Simulation summary

r²SCAN predicts that Na4Ho3BiO8 (R-3m) has a volume of 13.9 Å³ per atom.
r²SCAN predicts that BaMg₃Ag (P2₁/m) has a volume of 27.7 Å³ per atom.
r2SCAN+rVV10 predicts that NbNi₂TeSe₂ (P2₁/m) has a volume of 20.5 Å³ per atom.
r2SCAN+rVV10 gives Tl₂PaBr₄F₂ (C2/m) a volume of 28.5 Å³ per atom.